HfWO4 in Pc, monoclinic, biaxially strained by -2.25% in the (100) plane by PBE → near-Fermi-level density of states (DOS, window half-width ≈ 0.4 eV) 0.392 states/eV per atom, energy relative to the unstrained structure 12.42 meV/atom, average in-plane stress (tensile positive) -6.745 GPa
HfZrTi2Ge4Si4 in C2, monoclinic, under uniaxial strain of -2.4% in the [100] direction by PBE → near-Fermi-level density of states (DOS, window half-width ≈ 0.4 eV) 0.324 states/eV per atom